First-principles data

formula; symmetry; functional; bare plasma frequency ω_pl [eV]; r.m.s. Fermi speed [×10⁵ m/s]; figure of merit ρ_0λ [×10⁻¹⁶ Ω m²]; minimum plasma frequency [eV]; ħω_p (max) [eV]; ρλ along the most favorable axis [×10⁻¹⁶ Ω m²]
Ca2NiRuSn4; Amm2; r²SCAN; 3.59; 5.44; 22.3; 3.05; 4.46; 14.2
InSr2TeS5; Cmc2_1; r²SCAN+rVV10; 2.07; 8.92; 102; 0.07; 3.58; 34.2
Au3RuHf2; P4mm; r²SCAN; 2.88; 5.27; 31.6; 2.83; 2.99; 28.0
AgTl2F6; P4_2/mnm; r²SCAN; 2.61; 5.61; 40.8; 1.98; 2.88; 33.7
CuIrScSi2; I-4m2; r²SCAN; 4.50; 4.49; 12.0; 3.96; 5.42; 8.29
CaPd2; P63/mmc; r²SCAN; 3.01; 4.63; 26.3; 2.47; 3.25; 23.1
Sn3AlPt2Ca2; Cm; r²SCAN; 3.85; 6.75; 24.4; 3.50; 4.19; 21.4
SnNi2Ca2; Immm; r²SCAN; 3.91; 4.29; 15.9; 1.97; 5.85; 8.13
Ga3RuHf2; P6_3/mmc; r²SCAN; 2.82; 2.83; 20.3; 2.26; 3.70; 13.0
Au6Ag2Pd; C2/m; r²SCAN; 6.78; 10.6; 11.9; 6.26; 7.40; 10.3
C28H12F2I2N4S12; P-1; r²SCAN+rVV10; 0.73; 1.68; 161; 0.21; 1.11; 74.1
LaTe; P63/mmc; r²SCAN+rVV10; 1.45; 3.62; 91.2; 1.34; 1.64; 73.4
Zn3Au4Mg2; C2/m; r²SCAN; 7.52; 11.8; 10.6; 7.28; 7.79; 9.72
LaPTe; P2_1/m; r²SCAN+rVV10; 1.74; 3.52; 67.6; 1.14; 2.24; 49.4
Sn4InAg3Ba2; P-4m2; r²SCAN; 4.01; 6.48; 21.9; 2.38; 4.61; 17.1
Ru3ScB4; Cmcm; r²SCAN; 2.29; 2.53; 25.8; 1.15; 2.95; 16.6
SnAg3Pd4; I4/mmm; r²SCAN; 5.93; 8.92; 12.9; 5.32; 6.21; 11.4
Sm2Pd2Cd; P4/mbm; r²SCAN; 3.77; 4.29; 16.2; 3.60; 3.85; 15.6
V3Rh3Pd2; Pmmm; r²SCAN; 3.31; 2.76; 13.7; 2.91; 3.52; 12.3
Zn2NiY; Cmcm; r²SCAN; 5.46; 5.82; 9.91; 3.79; 6.42; 7.17
ZnCu2Y2; P4/mbm; r²SCAN; 4.23; 3.96; 12.3; 3.67; 5.16; 8.64
Mg2Sr5Sb5F; Cmcm; r²SCAN+rVV10; 0.46; 2.24; 595; 0.14; 0.61; 373
ZnRu2Ta; P4/mmm; r²SCAN; 4.78; 4.73; 11.3; 4.23; 5.74; 8.95
Sn3AlTi12; Pmmm; r²SCAN; 2.28; 2.15; 22.1; 2.21; 2.34; 21.1
Ag2Zn5; R-3m; r²SCAN; 8.28; 14.0; 10.4; 7.72; 8.55; 9.92
Sc5Sn3As; P63/mcm; r²SCAN; 1.46; 2.34; 58.2; 1.46; 1.47; 51.1
Zn2Ni3P; R-3m; r²SCAN; 4.57; 4.06; 10.9; 3.49; 6.19; 6.79
AgPt15Pd4; P4/mmm; r²SCAN; 5.80; 3.58; 6.30; 5.33; 6.02; 5.71
AlSc4GeN2; P-6m2; r²SCAN; 3.92; 4.68; 15.8; 1.30; 4.72; 11.2
Sc2YTe; Cmcm; r²SCAN+rVV10; 2.39; 2.67; 25.1; 1.41; 3.05; 15.8
Pt5FeTi4; P4/mmm; r²SCAN; 4.74; 4.03; 9.76; 3.24; 5.33; 7.87
ZrScSi; P4/nmm; r²SCAN; 3.07; 3.43; 19.0; 2.04; 3.47; 15.3